DFT results

BaPdZnSb2 (space group P4/nmm) was studied in r2SCAN meta-GGA (remark: doubtful: it includes the strain energy of another functional's geometry), where its formation energy from the elements equals -0.76 eV atom⁻¹. Within r2SCAN meta-GGA, Ca2ScAl2Se6 (space group C2) is found to have a formation energy from the elements of -1.54 eV atom⁻¹.